DFT results

SnAg2SeTe2 (Cmc21)
functional: HISS+SOC
computed E_gap: 0.64 eV

NaInTiF6 (P312)
functional: r2SCAN
hole effective mass (harmonic mean over directions): 1.615 mₑ